Calculated properties

r2SCAN+U shifted to the HSE06 gap gives CrTi6O12 (P-1, No. 2) a calculated onset above band gap of 0.05 eV, an onset of direct absorption at 10 per μm of 1.65 eV, a direct absorption at 589 nm of 13 per μm and an efficiency of an ideal solar cell 0.5 μm thick by direct absorption of 31.6 %.
r2SCAN shifted to the HSE06 gap with spin–orbit coupling gives K3Au3Sb2 (R-3m, No. 166) a calculated onset above band gap of 0.07 eV, an onset of direct absorption at 10 per μm of 1.81 eV, a direct absorption at 589 nm of 21 per μm and an efficiency of an ideal solar cell 0.5 μm thick by direct absorption of 30.4 %.